{"formula": "Heusler InPd2Zr", "xc": "HSE", "calculated energy band gap [eV]": 0.00, "measured": "band gap = 0 eV (Heusler, a metal, no gap)"}
{"formula": "SnH3Cl", "sg": "Cmc21", "xc": "HSE06+D3", "volume per atom [A^3/atom]": 19.0}